DFT (PBE) run on Ca2AsBr (P3m1), on the lattice of Cd2AsBr finished: calculated lowest direct bandgap = 0.845 eV
WC run on ScIn2GaN4 (P3m1), +2.4% biaxial strain parallel to (0001), zero out-of-plane strain finished: calculated lowest direct bandgap = 0.704 eV
DFT-LDA run on HfTaO4 (P21/c) (remark: doubtful: it includes the strain energy of another functional's geometry) finished: formation enthalpy = -3.44 eV per atom
DFT (PBE) run on wurtzite aluminum nitride (P63mc), biaxially strained by -0.5% in the (10-10) plane finished: wavenumber of the lowest-lying optical phonon at the Brillouin zone centre (negative if imaginary) = 236.9 cm⁻¹, average ε∞ = 4.528 [experimental value: unstrained AlN (P63mc): electronic permittivity 4.6]
DFT (PBE) run on HfMoN2 (P-3m1), -3% biaxial strain in the (10-10) plane, other dimensions held finished: average distance from each atom to its closest neighbor = 2.183 Å, shortest N–neighbor distance in the first coordination shell = 2.173 Å, distance from N to its farthest first-shell neighbor = 2.215 Å
DFT (PBE) run on La2FeCoSi2 (P-4m2), biaxially strained by -2.25% in the (001) plane (remark: doubtful: the average over energy may be far from the value at the Fermi level itself, and can even change the other way) finished: DOS near EF (about ±0.2 eV) = 0.509 states/eV per atom
MACE-MPA-0 (machine-learned potential) run on BaSr2Hf3O9 (P4/mmm) finished: Voigt–Reuss–Hill shear modulus = 97.95 GPa, polycrystalline Young's modulus (Hill) = 244.6 GPa, elastic constant C11 = 321.6 GPa, elastic constant C12 = 83.93 GPa, elastic constant C13 = 82.02 GPa, elastic constant C33 = 320.0 GPa
DFT (PBEsol) run on PbHgS2 (R-3m), fixed CdHgS2 cell finished: DOS near EF (about ±0.2 eV) = 0.213 states/eV per atom, Fermi-surface average of vF = 6.086 10⁵ m/s